compound	system	theory	calculated band gap [eV]
rhombohedral NaN3(10-10) surface	5.3 Å thick film	LDA	2.12